Simulation summary

AsMn$_2$Sb(11-20) surface (P-6m2), t$_{film}$ = 5.6 Å | HISS | calculated electronic band gap 0.0 eV
epsilon-Au$_3$In(001) surface, t$_{film}$ = 20.5 Å | vdW-DF-cx | calculated electronic band gap 0.0 eV